DFT results

Within r²SCAN+U, BiMnIrO6 (space group P42nm) is found to have a formation energy per atom of -1.28 eV atom⁻¹.

LaRuPdGe2 (space group I-4m2) was studied in r²SCAN, where its formation energy per atom equals -0.77 eV atom⁻¹.

La2Pt4Zn3Al (space group P-4m2) was studied in r²SCAN, where its formation energy per atom equals -0.95 eV atom⁻¹.

Within r²SCAN, Mg6RhGa12 (space group R-3) is found to have a formation energy per atom of -0.12 eV atom⁻¹.

Ba3YPtRuO9 (space group C2/m) was studied in r²SCAN, where its formation energy per atom equals -2.41 eV atom⁻¹.

Within r²SCAN, Ba2PbAmO6 (space group P-1) is found to have a formation energy per atom of -2.51 eV atom⁻¹.

Pt9In2Bi (space group P4/mmm) was studied in r²SCAN, where its formation energy per atom equals -0.32 eV atom⁻¹.

Within r²SCAN, Cu3ScTe3 (space group R-3) is found to have a formation energy per atom of -0.52 eV atom⁻¹.